Calculated properties

Crystal & Space group & System & Theory & Remark & Result \\
\hline
gaseous Cu(nacnac)(OH2)⁺ & - & doublet, cation of: aqua(N,N'-dimethyl-2,4-pentanediiminato)copper & ωB97X-D3(BJ) & a structure keeps a stray imaginary mode & Hirshfeld charge on the Cu atom 0.37 e; Hirshfeld charge on the N,N'-dimethyl-2,4-pentanediiminato ligand 0.45 e; Hirshfeld charge on the aqua ligand 0.18 e; Hirshfeld spin population on the Cu atom 0.05; Hirshfeld spin population on the N,N'-dimethyl-2,4-pentanediiminato ligand 0.95; Hirshfeld spin population on the aqua ligand 0.0 \\
Al(CH3)3* on O-precovered Mo(110), 6.2 O nm⁻² & - & slab area 1.12 × 10⁻¹⁴ cm² per cell & optB88-vdW//rev-vdW-DF2 & the same calculation in rev-vdW-DF2 missed its lab check on clean surfaces; an adsorbed state may be short-lived & adsorption energy (negative if bound) -1.28 eV; change in adsorption energy from the clean surface (positive if weaker) 0.49 eV \\
monoclinic ZrO2 & #14 & complex formed by Al incorporated on the Zr sublattice and Y incorporated on the Zr sublattice, charge -1, spin 1/2, about C1 symmetry, nucleus: Zr with 7 O at 2.08 to 2.22 Å, 3.2 Å from the atom with the most spin & HSE06 & this charge is never the stable one; the isotropic part is numerically unsure by about 3 MHz; the isotropic part lacks core polarization & isotropic ⁹¹Zr hyperfine coupling a 5.05 MHz \\
P penetration into NiSi(111) (Ni/Si termination) & - & in the b < a < c setting, P surface density 1.3 atoms/nm², from the most stable site in the top 2.15 Å to the most stable site 2.15 to 4.3 Å below the surface & r2SCAN+rVV10 on rescaled rev-vdW-DF2 geometries & not checked against measurements; metastable, as a structure with a displaced host atom lies over 1 eV lower; the saddle leads to a state with a displaced host atom; not the effective barrier, as the route passes a lower minimum that would trap the atom & energy of the saddle point relative to the starting site (without zero-point energy) 1.22 eV \\